DFT (LDA) gives GaAl2N3 (space group Cmc21) (remark: doubtful: it includes the strain energy of another functional's geometry) a formation energy from the elements of -1.43 eV atom⁻¹.